Simulation summary

At the transition-state theory on HSE06-D3(BJ)//r2SCAN+rVV10 level, the reaction O-[C5H13O2Si]* + HfCp(NMe2)3 → O-Hf(C5H5)(NMe2)2* + [C5H13O2Si]NMe2 (HfCp(NMe2)3 = (cyclopentadienyl)tris(dimethylamido)hafnium) at a full inhibitor layer of trimethoxy(propyl)silane (bound by Si(nPr)(OMe)3 + H* → SiC5H13O2* + CH4O; 2.8 per nm²), less one molecule per cell, on non-crystalline SiO$_{2}$ with 4.1 surface OH groups per square nanometer (10 Pa gas pressure, 1.45 nm² cell) (remark: not checked against measurements; an unconfirmed saddle; one patch of a glass that a learned potential made; the separated products may be too high; the slab has a lower form; with estimated vibrations) shows a log10 of the net rate per site in s⁻¹ at 150 °C, ignoring competing reactions of -28.7, a log10 of the net rate per site in s⁻¹ at 250 °C, ignoring competing reactions of -24.2 and a log10 of the net rate per site in s⁻¹ at 350 °C, ignoring competing reactions of -21.1.